Simulation summary

According to r2SCAN+U, Ba2Fe6O11 (R3, No. 146) (element: O) has a mean binding energy of O in the voids of -0.49 eV per atom, a swelling on filling with O of 7.5 % and a O atoms taken up per formula unit of 3.